First-principles data

harmonic transition-state theory on rev-vdW-DF2 run on the reaction RuCl2(CO)3* → RuCl(CO)3* + Cl* on Ru/Si-terminated CsCl-type RuSi(110) precovered with 3.1 N(CH3)2 per nm², 0.97 nm² cell (remark: this method missed its lab check on clean surfaces' barriers; the surface itself rearranges; the barrier may be too high, as the path starts above the reactants' lowest state; may be too fast, as any rise to the separated fragments isn't counted) finished: 200 °C forward rate constant, log10(k/s⁻¹) = -0.5, 300 °C forward rate constant, log10(k/s⁻¹) = 1.8, 400 °C forward rate constant, log10(k/s⁻¹) = 3.4
harmonic transition-state theory on r2SCAN+rVV10//rev-vdW-DF2 run on the reaction NiCp(NO)* → Ni(cyclo[CCHCHCHCH])(NO)* + H* on Al/Ni-terminated NiAl(110) precovered with 10.7 H per nm², 0.94 nm² cell (remark: the same calculation in rev-vdW-DF2 missed its lab check on clean surfaces' barriers; the layer rearranges into a higher form than its reference, and a lower one may exist; the barrier may be too high, as the path starts above the reactants' lowest state; may be too fast, as any rise to the separated fragments isn't counted) finished: 200 °C forward rate constant, log10(k/s⁻¹) = -9.9, 300 °C forward rate constant, log10(k/s⁻¹) = -6.1, 400 °C forward rate constant, log10(k/s⁻¹) = -3.4
harmonic transition-state theory on r2SCAN+rVV10//rev-vdW-DF2 run on SiH3Cl(ads) → SiH3(ads) + Cl(ads) over EtCp-precovered (1.9 per nm²) Co/Si-terminated CoSi(100), 1.56 nm² cell (remark: the same calculation in rev-vdW-DF2 missed its lab check on clean surfaces' barriers; it may split as it lands; the slab's lower magnetic state isn't used) finished: 200 °C forward rate constant, log10(k/s⁻¹) = 9.1, 300 °C forward rate constant, log10(k/s⁻¹) = 9.7, 400 °C forward rate constant, log10(k/s⁻¹) = 10.2
harmonic transition-state theory on RPBE//rev-vdW-DF2 run on the reaction Mo((CH3)3CN)2* → Mo((CH3)3CN)* + (CH3)3CN* on Mo/Si-terminated tetragonal MoSi2(110) finished: 200 °C forward rate constant, log10(k/s⁻¹) = -3.9, 300 °C forward rate constant, log10(k/s⁻¹) = -0.9, 400 °C forward rate constant, log10(k/s⁻¹) = 1.1, log10 of the reverse rate coefficient in s⁻¹ per surface site at 300 °C, for unit coverages of the reacting species = 3.8
harmonic transition-state theory on r2SCAN+rVV10//rev-vdW-DF2 run on reaction Al(N(CH3)2)3Br* → Al(N(CH3)2)3* + Br* on Al-terminated D023-ZrAl3(110) (remark: the same calculation in rev-vdW-DF2 missed its lab check on barriers) finished: 200 °C forward rate constant, log10(k/s⁻¹) = 6.8, 300 °C forward rate constant, log10(k/s⁻¹) = 8.0, 400 °C forward rate constant, log10(k/s⁻¹) = 8.9, log10 of the reverse rate coefficient in s⁻¹ per surface site at 300 °C, for unit coverages of the reacting species = 1.8
harmonic transition-state theory on r2SCAN+rVV10//rev-vdW-DF2 run on bond scission of adsorbed OCCH2CC(O)O that gives CCH2CC(O)O* and O* on iridium (100) (remark: the same calculation in rev-vdW-DF2 missed its lab check on barriers) finished: 200 °C forward rate constant, log10(k/s⁻¹) = 1.8, 300 °C forward rate constant, log10(k/s⁻¹) = 3.6, 400 °C forward rate constant, log10(k/s⁻¹) = 4.8, log10 of the reverse rate coefficient in s⁻¹ per surface site at 300 °C, for unit coverages of the reacting species = 2.5
harmonic transition-state theory on rev-vdW-DF2 run on elementary step SiH3N(CH3)2* → SiH2N(CH3)2* + H* over Ni/Si-terminated NiSi(111) with 7.8 Ni adatoms per nm², 1.16 nm² cell (remark: this method missed its lab check on clean surfaces' barriers; an adsorbed state may be short-lived; it may split as it lands; may be too fast, as any rise to the separated fragments isn't counted) finished: 200 °C forward rate constant, log10(k/s⁻¹) = 13.0, 300 °C forward rate constant, log10(k/s⁻¹) = 13.1, 400 °C forward rate constant, log10(k/s⁻¹) = 13.1
harmonic transition-state theory on RPBE//rev-vdW-DF2 run on CH3CH(CH3)N* → CH3C(CH3)N* + H*, Al/Cu-terminated θ-CuAl2(101) finished: 200 °C forward rate constant, log10(k/s⁻¹) = -0.7, 300 °C forward rate constant, log10(k/s⁻¹) = 1.7, 400 °C forward rate constant, log10(k/s⁻¹) = 3.4, log10 of the reverse rate coefficient in s⁻¹ per surface site at 300 °C, for unit coverages of the reacting species = 2.4
harmonic transition-state theory on RPBE//rev-vdW-DF2 run on bromine transfer from adsorbed SiBrI to the Si-terminated HfSi(210) surface (b < c < a setting) to form adsorbed SiI finished: 200 °C forward rate constant, log10(k/s⁻¹) = 11.5, 300 °C forward rate constant, log10(k/s⁻¹) = 11.7, 400 °C forward rate constant, log10(k/s⁻¹) = 11.9, log10 of the reverse rate coefficient in s⁻¹ per surface site at 300 °C, for unit coverages of the reacting species = 9.0
harmonic transition-state theory on RPBE//rev-vdW-DF2 run on decomposition of surface-bound CH3CH2I to surface-bound C2H5 and I on Ru(0001) with 2.9 coadsorbed CH2CHCH2 per nm², 1.02 nm² cell (remark: the program warned about an electronic state; the reactant is unbound in this method, so this means little) finished: 200 °C forward rate constant, log10(k/s⁻¹) = 10.0, 300 °C forward rate constant, log10(k/s⁻¹) = 10.6, 400 °C forward rate constant, log10(k/s⁻¹) = 11.0
harmonic transition-state theory on RPBE//rev-vdW-DF2 run on reaction MoH2Cp2* → MoHCp2* + H* on Mo(110) precovered with 10.3 CO per nm², 1.75 nm² cell (remark: an adsorbate's ring lies on the surface, and has nearly left its metal; an adsorbed state may be short-lived; may be too fast, as any rise to the separated fragments isn't counted; the reactant is unbound in this method, so this means little) finished: 200 °C forward rate constant, log10(k/s⁻¹) = 5.9, 300 °C forward rate constant, log10(k/s⁻¹) = 7.0, 400 °C forward rate constant, log10(k/s⁻¹) = 7.8
harmonic transition-state theory on RPBE//rev-vdW-DF2 run on reaction HfH(NH2)CpCl2* → HfH(NH2)CpCl* + Cl* on Hf/N-terminated HfN(100) finished: 200 °C forward rate constant, log10(k/s⁻¹) = 9.2, 300 °C forward rate constant, log10(k/s⁻¹) = 9.7, 400 °C forward rate constant, log10(k/s⁻¹) = 10.1, log10 of the reverse rate coefficient in s⁻¹ per surface site at 300 °C, for unit coverages of the reacting species = 6.4
harmonic transition-state theory on rev-vdW-DF2 run on the reaction N2H4* → 2 NH2* on Rh(211) precovered with 5.6 Cl per nm², 1.07 nm² cell (remark: this method missed its lab check on clean surfaces' barriers) finished: 200 °C forward rate constant, log10(k/s⁻¹) = 7.1, 300 °C forward rate constant, log10(k/s⁻¹) = 8.4, 400 °C forward rate constant, log10(k/s⁻¹) = 9.4, log10 of the reverse rate coefficient in s⁻¹ per surface site at 300 °C, for unit coverages of the reacting species = 0.1
harmonic transition-state theory on rev-vdW-DF2 run on elementary step Rh(CH2CHCH2)(CO)2* → Rh(CH2CHCH)(CO)2* + H* on RhAl(110) (Al/Rh termination, CH3CH(CH2)CH3 precoverage 2.0 nm⁻²), 1.01 nm² cell (remark: this method missed its lab check on clean surfaces' barriers; the layer rearranges into a higher form than its reference, and a lower one may exist; the barrier may be too high, as the path starts above the reactants' lowest state; may be too fast, as any rise to the separated fragments isn't counted) finished: 200 °C forward rate constant, log10(k/s⁻¹) = 4.8, 300 °C forward rate constant, log10(k/s⁻¹) = 6.4, 400 °C forward rate constant, log10(k/s⁻¹) = 7.5
harmonic transition-state theory on optB88-vdW//rev-vdW-DF2 run on the reaction SiF2CH3* → SiFCH3* + F* on Si-terminated Mo5Si3(110) (remark: the same calculation in rev-vdW-DF2 missed its lab check on barriers) finished: 200 °C forward rate constant, log10(k/s⁻¹) = 7.2, 300 °C forward rate constant, log10(k/s⁻¹) = 8.1, 400 °C forward rate constant, log10(k/s⁻¹) = 8.8, log10 of the reverse rate coefficient in s⁻¹ per surface site at 300 °C, for unit coverages of the reacting species = 8.9
harmonic transition-state theory on RPBE//rev-vdW-DF2 run on dissociation of adsorbed Ni(CO)4 into adsorbed Ni(CO)3 and CO on the Si-terminated NiSi2(111) surface precovered with 15.6 silicon atoms per nm², 1.15 nm² cell (remark: the reactant is unbound in this method, so this means little) finished: 200 °C forward rate constant, log10(k/s⁻¹) = 0.3, 300 °C forward rate constant, log10(k/s⁻¹) = 2.3, 400 °C forward rate constant, log10(k/s⁻¹) = 3.7
harmonic transition-state theory on r2SCAN+rVV10//rev-vdW-DF2 run on reaction Al(N(CH3)3)* → Al* + N(CH3)3* on Al/Cu-terminated η2-CuAl(001) (axes b < c < a) (remark: the same calculation in rev-vdW-DF2 missed its lab check on barriers) finished: 200 °C forward rate constant, log10(k/s⁻¹) = 4.4, 300 °C forward rate constant, log10(k/s⁻¹) = 6.0, 400 °C forward rate constant, log10(k/s⁻¹) = 7.1, log10 of the reverse rate coefficient in s⁻¹ per surface site at 300 °C, for unit coverages of the reacting species = 5.5
harmonic transition-state theory on optB88-vdW//rev-vdW-DF2 run on reaction H2* → 2 H* on Si-terminated tetragonal WSi2(112) precovered with 4.8 CH per nm², 1.24 nm² cell (remark: the same calculation in rev-vdW-DF2 missed its lab check on clean surfaces' barriers; the surface itself rearranges) finished: 200 °C forward rate constant, log10(k/s⁻¹) = 3.4, 300 °C forward rate constant, log10(k/s⁻¹) = 4.5, 400 °C forward rate constant, log10(k/s⁻¹) = 5.2, log10 of the reverse rate coefficient in s⁻¹ per surface site at 300 °C, for unit coverages of the reacting species = -3.8, log₁₀ of the reaction probability per gas-surface collision at 300 °C, without blocking by the layer = -6.9
harmonic transition-state theory on RPBE//rev-vdW-DF2 run on reaction Ru(CH3C(O)CC(CH3)O)(acac)* → Ru(acac)* + CH3C(O)CC(CH3)O* on Al-terminated RuAl(100), acac: acetylacetonate finished: 200 °C forward rate constant, log10(k/s⁻¹) = 3.6, 300 °C forward rate constant, log10(k/s⁻¹) = 5.4, 400 °C forward rate constant, log10(k/s⁻¹) = 6.7, log10 of the reverse rate coefficient in s⁻¹ per surface site at 300 °C, for unit coverages of the reacting species = 4.0
harmonic transition-state theory on rev-vdW-DF2 run on reaction Al(acac)I2* → Al(acac)I* + I* on Al-terminated Ni2Al3(10-11), acac: acetylacetonate (remark: this method missed its lab check on barriers; no saddle, as the path falls straight to the products) finished: 200 °C forward rate constant, log10(k/s⁻¹) = 12.0, 300 °C forward rate constant, log10(k/s⁻¹) = 12.0, 400 °C forward rate constant, log10(k/s⁻¹) = 12.1, log10 of the reverse rate coefficient in s⁻¹ per surface site at 300 °C, for unit coverages of the reacting species = 6.4, base-10 logarithm of the reactive sticking coefficient at 300 °C = 0.0
harmonic transition-state theory on RPBE//rev-vdW-DF2 run on the reaction cyclo[CCHCHCHCHCH]* → CHCHCHCHCCH* on Cu(111) finished: 200 °C forward rate constant, log10(k/s⁻¹) = -17.4, 300 °C forward rate constant, log10(k/s⁻¹) = -12.1, 400 °C forward rate constant, log10(k/s⁻¹) = -8.4, log10 of the reverse rate constant in s⁻¹ at 300 °C = 5.7
harmonic transition-state theory on optB88-vdW//rev-vdW-DF2 run on reaction Ta(HN(CH3)2)(N(CH3)2)4(NH2)* → Ta(N(CH3)2)4(NH2)* + HN(CH3)2* on N-terminated ε-TaN(10-11) (remark: the same calculation in rev-vdW-DF2 missed its lab check on barriers) finished: 200 °C forward rate constant, log10(k/s⁻¹) = 10.6, 300 °C forward rate constant, log10(k/s⁻¹) = 11.1, 400 °C forward rate constant, log10(k/s⁻¹) = 11.5, log10 of the reverse rate coefficient in s⁻¹ per surface site at 300 °C, for unit coverages of the reacting species = -11.1
harmonic transition-state theory on optB88-vdW//rev-vdW-DF2 run on SiFN(CH3)2(a) → N(CH3)2(a) + SiF(a), Ti5Si3(0001), Si/Ti termination (remark: the same calculation in rev-vdW-DF2 missed its lab check on barriers; the program warned about an electronic state) finished: 200 °C forward rate constant, log10(k/s⁻¹) = -0.1, 300 °C forward rate constant, log10(k/s⁻¹) = 2.3, 400 °C forward rate constant, log10(k/s⁻¹) = 4.0, log10 of the reverse rate coefficient in s⁻¹ per surface site at 300 °C, for unit coverages of the reacting species = 4.4
harmonic transition-state theory on RPBE//rev-vdW-DF2 run on NbF5* → NbF4* + F* on I-precovered, Si-terminated NbSi2(10-12) (5.2 I/nm²), 1.53 nm² cell (remark: the saddle is mainly another motion than the bond's breaking; may be too fast, as any rise to the separated fragments isn't counted; the reactant is unbound in this method, so this means little) finished: 200 °C forward rate constant, log10(k/s⁻¹) = 10.5, 300 °C forward rate constant, log10(k/s⁻¹) = 10.8, 400 °C forward rate constant, log10(k/s⁻¹) = 11.0